1. W2O5I2 in C2/c: r²SCAN with spin-orbit coupling Rashba character of the spin texture around the conduction band minimum in r²SCAN 0.00 %, valley splitting at the valence band maximum (r2SCAN) 0.000 meV